First-principles data

According to ωB97X-D3(BJ), the homogeneous gas reaction in which RhCl(PF3)2 oxidatively adds CH3OH to afford RhH(CH3O)Cl(PF3)2 (remark: a species has a lower, rearranged form) has a Hirshfeld partial charge on Rh in the reaction product of 0.28 e.

At the ωB97X-D3(BJ) level, the homogeneous gas reaction in which RhCl(CO)2 oxidatively adds CH3CH2I to afford Rh(C2H5)ClI(CO)2 shows a Hirshfeld partial charge on Rh in the reaction product of 0.31 e.

According to ωB97X-D3(BJ), the homogeneous gas reaction in which RhCl(CO) oxidatively adds SiH2Cl2 to afford Rh(SiH2Cl)Cl2(CO) has a Hirshfeld partial charge on Rh in the reaction product of 0.35 e.

According to ωB97X-D3(BJ), the gas-phase oxidative addition Rh(C2H4)(acac) + CH3CH2I → Rh(C2H4)(C2H5)(acac)I (acac: acetylacetonate) has a Hirshfeld partial charge on Rh in the reaction product of 0.42 e.